- MgCdZnTe<sub>3</sub> (space group R3m, No. 160): HSEsol elastic constant C<sub>13</sub> 29.10 GPa, elastic constant C<sub>33</sub> 80.10 GPa, elastic constant C<sub>44</sub> 13.25 GPa, VRH Poisson's ratio 0.336, longitudinal sound velocity v<sub>l</sub> (polycrystalline) 3.575 km s⁻¹, transverse wave speed c<sub>T</sub> in a polycrystalline solid 1.777 km s⁻¹